Calculated properties

r²SCAN gives CaGe2Ir2 (No. 139) a formation energy per atom of -0.7 eV/atom.

r²SCAN predicts that Tm5ZrIr6 (Cmmm) has a formation energy per atom of -1.0 eV/atom.

r²SCAN predicts that LiSr2NH2 (Pnma) has a formation energy per atom of -0.6 eV/atom.

HSE gives Ag2O4SiZn (No. 7) a formation energy per atom of -1.5 eV/atom.

HSE gives 6H-BaO3Ti a formation energy per atom of -3.2 eV/atom. In the lab, BaO3Ti (P4mm) shows a formation enthalpy of -394.8 kcal/mol.

r²SCAN gives Re2Fe7 (P-3m1) a formation energy per atom of 0.0 eV/atom.

r²SCAN gives As7C8SiTa16 (No. 187) a formation energy per atom of -0.7 eV/atom.

r²SCAN predicts that C1b AuMnSn has a formation energy per atom of -0.3 eV/atom.